First-principles data

According to r2SCAN on HSE06 geometries, Au on Si's site next to interstitial F in diamond cubic Si (space group Fd-3m) (charge -1, spin 1/2, about Cs symmetry, nucleus: Si with 3 Si at 2.32 to 2.36 Å and 1 Au at 2.43 Å, with the most spin) (remark: sensitive to the k-mesh; the isotropic part lacks core polarization) has a ²⁹Si isotropic hyperfine coupling constant of -190 MHz and an anisotropic ²⁹Si hyperfine constant b (A∥ = a + 2b) of -30.5 MHz.